First-principles data

With TM, we obtain for a sheet of monoclinic PtNb$_2$S$_6$ (space group No. 12) (2-layer slab) (remark: doubtful) a work function Φ of 5.60 eV.